Computed values

| formula | system | theory | remark | result |
|---|---|---|---|---|
| oxygen vacancy with incorporated hydrogen near the interface between amorphous HfO₂ and the amorphous Al₂O₃ beneath it | distance from interface 1 into the amorphous HfO₂: 0.9 Å | TASK | one site in one model; the passivant doesn't stay bonded at the defect; includes a wider rearrangement of the stack; the same calculation in HSE06 missed its lab check | +3/+1 CTL referenced to the VBM of amorphous HfO₂ 2.64 eV |
| oxygen vacancy with incorporated hydrogen near the interface between amorphous HfO₂ and the amorphous SiO₂ beneath it | distance from interface 1 into the amorphous HfO₂: 2.0 Å | DFT-HSE06 | one site in one model; a metastable level; the glass itself may hold the carrier; this method missed its lab check | +1/0 CTL referenced to the VBM of amorphous HfO₂ 5.15 eV |